{"compound": "4H-silicon carbide", "system": "N interstitial next to Ti at the Si position (N_i–Ti_Si), 4H polytype, charge 0, spin 1/2, on the quasi-cubic site of Si, about Cs symmetry, nucleus: Si with 4 C at 1.85 to 1.89 Å, 2.65 Å from the atom with the most spin, mean of 2 alike", "method": "PBEsol on HSE06 geometries", "remark": "the isotropic part lacks core polarization", "²⁹Si isotropic hf coupling (A_xx + A_yy + A_zz)/3 [MHz]": -86.1, "²⁹Si anisotropic HFCC A_aniso (A∥ = A_iso + 2A_aniso) [MHz]": -13.1}
{"compound": "OH-terminated Si(111) (one OH per top-layer Si)", "system": "etch step (*Si)3Si(OH) + HF(g) + H2O(g) → (*Si)2SiF(OH) + *SiH + H2O(g) (HF breaking the Si-Si back bond, with H2O as the proton's relay), 1.15 nm² surface cell", "method": "r²SCAN+rVV10", "length of the new silicon–fluorine bond in the reaction product [Å]": 1.62, "length of the new silicon–hydrogen bond in the reaction product [Å]": 1.49}
{"compound": "clean (110) surface of tantalum", "system": "C atom (bonded to 3 H and N; one of 4 alike) of intact adsorbed SiMe2(NMe2)2, 0.81 nm⁻² coverage", "method": "r²SCAN on r²SCAN+rVV10 geometries", "remark": "at best metastable, as a reacted form is lower", "ground-state Bader charge of C [e]": 0.26, "Bader charge on core-ionised C, counting the hole's positive charge [e]": -0.85, "change in adsorbate Bader electron population from the ground state to the core-hole state (overestimates electron transfer)": 0.46, "initial-state C 1s CLS range over like atoms (max − min) [eV]": 0.12}
{"compound": "hafnon (hafnium silicate)", "system": "Y at the Hf position next to Si on the Hf site (Y_Hf–Si_Hf), charge -1, atom: Y with 8 O at 2.17 to 2.49 Å, part of the defect", "method": "HSE06 ΔSCF on r²SCAN geometries", "remark": "such values missed their lab check, which had only other elements", "Y 3d core-level shift with respect to Y_Hf in the -1 charge state [eV]": 0.14}
{"compound": "hydroxylated m-HfO2(-111) with 2.3 terminal and 2.3 bridging OH groups per nm²", "system": "band of the O-H stretch of hydrogen-bonded OH bonded to two Hf (the lower in wavenumber of 2 such; one mode per cell) at the reacting site after the step O-H* + Si(nPr)Cl3 → O-Si(nPr)Cl2* + HCl, cell area 1.3 nm²", "method": "rev-vdW-DF2", "remark": "not checked against measurements; the product may have lower forms", "out-of-plane IR intensity per cell [km/mol]": 17}
{"compound": "the aqueous reaction CH3C(O)OOH + Si(OH)(GeH3)2(SiH3) → CH3COOH + Si(OH)(GeH3)(SiH3)(OGeH3)", "system": "undissociated molecules at 1 mol/L in pure water, no explicit solvent", "method": "DLPNO-CCSD(T)/CBS//B3LYP-D4 plus ωB97M-V/SMD solvation", "remark": "checked against only a few measurements", "free energy of reaction ΔG_r (T = 25 °C) [kJ mol⁻¹]": -450.9}
{"compound": "(111) face of bare nickel", "system": "ordered monolayer of the sulfonic acid C12H26O3S (R-SO3H → RSO3* + ½ H2, R = dodecyl), 3.85 molecules per square nanometre, with 1 in the computational cell", "method": "rev-vdW-DF2", "remark": "this kind of calculation missed its lab check; such changes were mostly too negative", "work function difference (coated minus uncoated) [eV]": -0.39}
{"compound": "α-cristobalite SiO2(101) surface with 4.9 single silanol groups per nm²", "system": "C atom (in C7H17HfN2O2; bonded to 3 H and C; one of 2 alike) of the adsorbed product of the step O-Hf(NEtMe)3* + HCOOH → O-Hf(NEtMe)2(O2CH)* + HNEtMe (earlier: Hf(NEtMe)4 binds at O-H and loses NEtMe as HNEtMe), 0.61 nm⁻² coverage", "method": "r²SCAN on r²SCAN+rVV10 geometries", "remark": "the product may have lower forms", "ground-state Bader charge of C [e]": 0.08, "Bader charge on core-ionised C, counting the hole's positive charge [e]": -1.08, "change in adsorbate Bader electron population from the ground state to the core-hole state (overestimates electron transfer)": 0.06, "initial-state C 1s CLS range over like atoms (max − min) [eV]": 0.28}
{"compound": "surface Co(CO)3(NO) splitting into Co(CO)2(NO) and CO, all adsorbed, on Co/Si-terminated CoSi(100) precovered with 3.4 CO per nm²", "system": "surface cell area 1.17 nm²", "method": "RPBE//rev-vdW-DF2", "remark": "no saddle, as the path falls straight to the products; further bonds break past the saddle", "E_max of the proposed path vs. gas-phase reactant [eV]": 0.17}
{"compound": "gaseous NiCl2(PH3)", "system": "name: dichloro(phosphine)nickel", "method": "G0W0@ωB97X-D3(BJ)//ωB97X-D3(BJ)", "remark": "not checked against measurements", "binding energy of occupied level 13 counted down from the HOMO, degenerate levels counted once [eV]": 12.8, "binding energy of occupied level 14 counted down from the HOMO, degenerate levels counted once [eV]": 12.9, "binding energy of occupied level 15 counted down from the HOMO, degenerate levels counted once [eV]": 13.1, "binding energy of occupied level 16 counted down from the HOMO, degenerate levels counted once [eV]": 13.8, "binding energy of occupied level 17 counted down from the HOMO, degenerate levels counted once [eV]": 13.9, "binding energy of occupied level 18 counted down from the HOMO, degenerate levels counted once [eV]": 14.3}
{"compound": "wurtzite AlN(0001) capacitor with short-circuited W(110) electrodes", "system": "8 cation planes thick, bcc W strained to fit the film, abrupt single-domain model, polarized from bottom to top, with one N vacancy in the layer of cation plane 6 from the bottom, one per 42 Å², neutral cell", "method": "r²SCAN+rVV10", "remark": "not checked against measurements", "distance from the vacancy to the nearest Al atom after relaxation [Å]": 1.90}
{"compound": "orthorhombic molybdenum mononitride", "space_group": "Pnma", "system": "Zn in solid solution, chemical potentials bounded by the elemental phases or spontaneous vacancy formation, competing compounds not considered", "method": "RPBE on r²SCAN geometries", "remark": "the same calculation in r2SCAN missed its lab check; the perfect host can distort, which makes this less sure; this route is in doubt", "Mo-rich equilibrium activation enthalpy of diffusion via V_Mo, with its most stable site as the zero of energy [eV]": 3.12, "equilibrium E_a for Mo-vacancy-assisted diffusion from the ground-state site, N-rich [eV]": 2.68}
{"compound": "solid Zr(C6H6NO)2(OtBu)2 (C6H6NO has SMILES [O-]Cc1ccccn1)", "system": "hypothetical molecular crystal isostructural with its titanium counterpart, space group P21/c, 8 formula units per primitive cell", "method": "rev-vdW-DF2", "remark": "this method missed its lab check on differences between like compounds; this functional's sublimation energies depend on the pseudopotentials", "electronic sublimation energy (no vibrational corrections) [kJ mol⁻¹]": 154.1, "subl. enthalpy (298 K, ΔE_static − 2RT approximation) [kJ mol⁻¹]": 149.1, "energy required to separate the crystal into isolated molecules frozen at their crystal geometry [kJ mol⁻¹]": 164.3, "single-molecule energy change on optimisation in vacuo from the solid-state geometry [kJ mol⁻¹]": -10.2}
{"compound": "OSG network (SiCOH) of composition Si30C10O55H30 with a third as many CH3 groups as silicon atoms", "system": "reaction Si-CH3 + H2S → Si-SH + CH4 of one molecule with one Si-CH3 bond, for a single bond of 1.83 Å chosen as representative, the attacked Si having 3 O and 1 C nearest neighbours and the leaving C having 3 H and 1 Si at 110°, 111° and 112° to the bond, molecule adjacent prior to reaction", "method": "r²SCAN+rVV10", "remark": "the glass is a bond-switching model", "q_Bader(attacked Si) [e]": 3.14, "atoms-in-molecules (AIM) net charge of the leaving carbon [e]": -0.81, "net atomic charge of the molecule's S from Bader analysis [e]": 0.06, "net Bader charge on the transferring H [e]": -0.01}
{"compound": "zinc-blende gallium arsenide", "space_group": "F-43m", "system": "H interstitial next to a vacancy on the As sublattice (H_i–V_As), spin moment 0 μB at q = 0, 1 μB at q = -1, metastable structure at q = 0 and -1", "method": "HSE06 hybrid DFT", "remark": "one charge is never the lowest (negative U)", "mass-weighted displacement ΔQ between charge states 0 and -1 [amu^½ Å]": 5.48, "max. atomic displacement, 0/-1 [Å]": 0.58}
{"compound": "gaseous MoCpH", "system": "name: (cyclopentadienyl)hydridomolybdenum", "method": "binary-encounter-Bethe (BEB) theory on G0W0 levels//ωB97X-D3(BJ)", "remark": "not checked against measurements; a ground state's spin is unsure", "electron-impact ionization rate constant (Maxwellian EEDF, T_e = 2 eV) [m³/s]": 1.9e-15, "electron-impact ionization rate constant (Maxwellian EEDF, T_e = 3 eV) [m³/s]": 9.5e-15, "electron-impact ionization rate constant (Maxwellian EEDF, T_e = 5 eV) [m³/s]": 4.3e-14, "electron-impact ionization rate constant (Maxwellian EEDF, T_e = 10 eV) [m³/s]": 1.7e-13}
{"compound": "Ge(100)-(2×1), with one H on each dimer atom, after replacing 4.7 H per nm² by F", "system": "removal of one surface atom as GeF2(g), 1.28 nm² cell", "method": "RPBE//r²SCAN+rVV10", "remark": "not checked against measurements; an upper bound", "lowest-energy removal cost among the sites examined, any ligands taken off the surface [eV]": 1.53}
{"compound": "amorphous Ga-Zn oxide (Ga:Zn = 1:1)", "system": "O atom (bonded to 1 Ga and 2 Zn; 3.06 Å from the defect) at interstitial H (charge -1; as H on metal; nearest metals Zn at 1.6 Å, Zn at 1.8 Å, Ga at 2.9 Å, Zn at 3.2 Å and Zn at 3.3 Å)", "method": "LAK on r²SCAN geometries", "remark": "such values missed their lab check; a learned potential made the glass; usually not the lowest form at this charge", "C_Q (e²qQ/h) of ¹⁷O [MHz]": 3.30}
{"compound": "reaction of the F⁻ anion with Si(OH)2F–OSiH3 (model compound for SiO2) that cleaves the Si–O linkage in water", "system": "plus 2 explicit H2O, etchant conc. 1 M, proceeding associatively", "method": "LC-ωPBE-D3(BJ)/SMD//B3LYP-D4", "remark": "this method missed its lab check; the change with temperature is unreliable", "log10(k_Eyring/s⁻¹) per bond at 80 °C with 1 mol/L etchant": 3.9}
{"compound": "Mo", "space_group": "Im-3m", "system": "randomly placed Br atoms on Mo sites, 3.0 per 100 lattice sites", "method": "DFT (PBEsol)", "typical d_NN(Br–Br) [Å]": 5.26, "typical distance d(Br–Mo) to the closest Mo atom [Å]": 2.67, "typical d_NN(Mo–Mo) [Å]": 2.68}
{"compound": "alpha-aluminum oxide", "space_group": "R-3c", "system": "vacancy on the O sublattice next to Zn at the Al position (V_O–Zn_Al), charge 0, spin 1/2, about C1 symmetry, nucleus: Al with 5 O at 1.80 to 1.96 Å, 3.33 Å from the atom with the most spin", "method": "r²SCAN on HSE06 geometries", "²⁷Al C_Q [MHz]": 4.69, "spin-up minus spin-down electron count in the atom's Voronoi cell [electrons]": 0.101}
{"compound": "reaction [Ge(H2O)4]²⁺ + C4H4O6²⁻ ⇌ [Ge(C4H4O6)(H2O)] + 3 H2O in aqueous solution", "system": "ligand, in any protonation state: L-tartrate", "method": "PBE0-D3(BJ)/SMD//B3LYP-D4 with no outer waters", "remark": "the same calculation in ωB97M-V/SMD missed its lab check; the method's mean absolute error on like measurements is 10.0 log units", "log10 of the association constant at 25 °C": 27.5}
{"compound": "initially bare TiN(100), with N replaced by O at 1.4 per nm²", "system": "recoil ejection of O from the surface, primary knock-on atom O, 0.14 Å deeper than the outermost atom, 5 O–Ti bonds to the slab, directed along the normal toward vacuum, 0.71 nm² cell, 0 K", "method": "r²SCAN molecular dynamics", "remark": "not checked against measurements", "threshold recoil energy [eV]": 8.92, "ratio of the recoil energy threshold to the removal energy with atoms held fixed": 1.12}
{"compound": "gas-phase protolysis SiH3N(CH3)2 + HN(CH3)2 → SiH2(N(CH3)2)2 + H2", "method": "ωB97X-D3(BJ)", "first reactant's reacting Si–H bond length [Å]": 1.49, "Mayer bond index for the Si-H bond that reacts in the first reactant": 0.95, "Hirshfeld charge of Si in the first reactant [e]": 0.34, "length of the reacting H–N bond in the second reactant [Å]": 1.01, "Mayer bond index for the H-N bond that reacts in the second reactant": 0.98}
{"compound": "AlSb:Te (F-43m, [Te] = 1.1×10²¹ cm⁻³, 6.25% of the Sb sublattice)", "system": "neutral dopants in a periodic supercell, lattice constants fixed at the undoped r2SCAN+rVV10 values, without SOC", "method": "HSE06 on r²SCAN geometries", "remark": "this method missed its lab check; the sampled k-points may miss some valleys", "optical mass m_opt with the donors replaced by host atoms and jellium at the same free-electron count [m_e]": 0.381, "unscreened plasma frequency of the undoped host with the same number of electrons in a jellium background [eV]": 1.97}
{"compound": "non-crystalline In-Ga oxide of metal composition In:Ga = 3:1", "system": "Ga atom (bonded to 5 O at 1.88 to 1.99 Å), quenched structure 8, no defects", "method": "r²SCAN with semicore states", "remark": "such values missed their lab check; a learned potential made the glass; the sign means little, as η is near 1", "⁷¹Ga quadrupole coupling constant (C_Q) [MHz]": 14.9}
{"compound": "(10-14) surface of CoCl2 with one extra CoCl2 unit", "system": "reaction Co* + 2 Cl* + NH3(g) → CoCl2(NH3)(g) at the added Co atom (originally bonded to 4 Cl), 1.49 nm² surface cell", "method": "rev-vdW-DF2//r²SCAN+rVV10", "remark": "not checked against measurements", "overall reaction energy per atom removed [eV]": 0.13}
{"compound": "hydroxylated monoclinic ZrO2(-111) surface (4.5 bridging OH/nm²)", "system": "N atom (in C11H24HfN3; bonded to H, 2 C and Hf; donating an H bond to O) of reacted HfCp(NMe2)3 (turned into C11H24HfN3 (with H from the slab, on O)), 0.75 nm⁻² coverage", "method": "HSE06 ΔSCF on r²SCAN+rVV10 geometries", "remark": "not checked against measurements; other products may be lower", "N 1s CLS referenced to N bonded to 2 C and Hf in free CpHf(NMe2)3, average of 3 like atoms [eV]": 1.11}
{"compound": "non-crystalline Ga-Zn oxide of metal composition Ga:Zn = 1:5", "system": "O atom (bonded to 1 Ga and 2 Zn; 3.26 Å from the defect) at interstitial H (charge -1; as H on metal; nearest metals Zn at 1.6 Å, Zn at 1.7 Å, Zn at 2.5 Å, Zn at 3.0 Å and Ga at 3.0 Å)", "method": "r2SCAN meta-GGA", "remark": "not checked against measurements; a learned potential made the glass; usually not the lowest form at this charge; includes a lasting rearrangement of the glass; without the cell's charged background, about 0.2 eV higher per unit of positive charge; with the core hole its sign may differ", "O 1s binding energy shift without final-state effects, relative to the O average in the defect-free film [eV]": -0.13, "initial-state ΔBE(O 1s) vs. the same atom without the defect [eV]": 0.00}
{"compound": "reaction Al(dmap)Cl* → Al(dmap)* + Cl* on Al-terminated NiAl(100)", "system": "dmap: 1-dimethylamino-2-propoxide", "method": "optB88-vdW//rev-vdW-DF2", "remark": "the same calculation in rev-vdW-DF2 missed its lab check", "forward activation barrier from the adsorbed reactant [eV]": 0.11}
{"compound": "gallium antimonide-I", "system": "Zn interstitial (Zn_i), charge-neutral", "method": "r²SCAN + T-matrix", "remark": "not checked against measurements", "lowest resonance frequency of phonon scattering from scattering phase shifts, sharp and broad resonances alike [THz]": 1.3}
{"compound": "tetragonal STO", "space_group": "I4/mcm", "system": "Ru at the Ti position (Ru_Ti), charge 0, spin 1, about C1 symmetry, nucleus: O with 1 Ti at 1.92 Å, 1 Ru at 1.99 Å and 2 Sr at 2.66 Å, 1.99 Å from the atom with the most spin", "method": "HSE06 hybrid DFT", "remark": "some of the distortion may be the host's own", "isotropic hyperfine interaction with the oxygen-17 nucleus [MHz]": -0.11, "¹⁷O anisotropic HFCC A_aniso (A∥ = A_iso + 2A_aniso) [MHz]": -3.45, "¹⁷O C_Q [MHz]": -4.17, "nuclear quadrupole coupling asymmetry η": 0.24, "spin-up minus spin-down electron count in the atom's Voronoi cell [electrons]": 0.035, "spin-up minus spin-down p occupation in the atom's PAW sphere [electrons]": 0.021}